{"formula": "SrPd2In5", "sg": "Immm", "xc": "PBEsol", "density of states within about 0.2 eV of the Fermi level [states/eV per atom]": 0.328, "shear modulus (Hill average) [GPa]": 27.50, "Young's modulus (Hill average) [GPa]": 72.59, "Poisson's ratio (Hill average)": 0.320, "longitudinal speed of sound in a polycrystal [km/s]": 3.628, "transverse speed of sound in a polycrystal [km/s]": 1.868}
{"formula": "orthorhombic Mo₄Cu₃Pt intermetallic", "sg": "Cmm2", "xc": "r2SCAN", "density of states within about 0.2 eV of the Fermi level [states/eV per atom]": 0.614}
{"formula": "trigonal hafnium vanadium carbide (HfV₂C₃)", "sg": "P3̄m1", "xc": "r2SCAN", "density of states within about 0.2 eV of the Fermi level [states/eV per atom]": 0.359, "Drude plasma energy (mean over directions) [eV]": 3.815, "Drude plasma energy (in the basal plane) [eV]": 3.950, "Drude plasma energy (along c) [eV]": 3.529, "resistivity times mean free path, ρλ (mean over directions) [10⁻¹⁶ Ω m²]": 15.11, "resistivity times mean free path, ρλ (in the basal plane) [10⁻¹⁶ Ω m²]": 14.00}
{"formula": "tetragonal La₄PdAg₃ intermetallic", "sg": "P4/mmm", "xc": "r2SCAN", "density of states within about 0.2 eV of the Fermi level [states/eV per atom]": 0.932}
{"formula": "hexagonal Ca₃Al₄Zn₂ intermetallic", "sg": "P6̄2m", "case": "with the lattice vectors of Ca₃Al₄Sn₂", "xc": "HISS", "remark": "doubtful", "density of states within about 0.2 eV of the Fermi level [states/eV per atom]": 0.345}
{"formula": "trigonal indium selenide (In₂Se)", "sg": "P3̄m1", "xc": "LDA", "density of states within about 0.2 eV of the Fermi level [states/eV per atom]": 0.321, "mean Fermi velocity [10⁵ m/s]": 8.814}
{"formula": "hexagonal CaZnSn intermetallic", "sg": "P6₃mc", "case": "pressurized to 0.5 GPa", "xc": "PBEsol+D3(BJ)", "density of states within about 0.2 eV of the Fermi level [states/eV per atom]": 0.119}
{"formula": "tetragonal Ta₈Pd intermetallic", "sg": "I4/mmm", "xc": "HSE06", "density of states within about 0.2 eV of the Fermi level [states/eV per atom]": 0.564}
{"formula": "full-Heusler VRu₂Si", "case": "pressurized to 7.5 GPa", "xc": "PBEsol", "remark": "not the ground state", "density of states within about 0.2 eV of the Fermi level [states/eV per atom]": 0.824, "mean Fermi velocity [10⁵ m/s]": 2.106, "spin polarisation near the Fermi level [%]": 64.51, "largest spin moment on one atom [μB]": 0.710}
{"formula": "trigonal NbMo₂Se₂Te₄", "sg": "P3m1", "case": "pressurized to 3 GPa", "xc": "r2SCAN+rVV10", "density of states within about 0.2 eV of the Fermi level [states/eV per atom]": 0.430}
{"formula": "rhombohedral ordered SnZnSe₀.₅Te₁.₅", "sg": "R3m", "xc": "r2SCAN+rVV10+SOC", "density of states within about 0.2 eV of the Fermi level [states/eV per atom]": 0.087}
{"formula": "V4SnB2Se", "sg": "P-6m2", "case": "on the lattice of V4SnC2Se", "xc": "MS2", "density of states within about 0.2 eV of the Fermi level [states/eV per atom]": 0.544}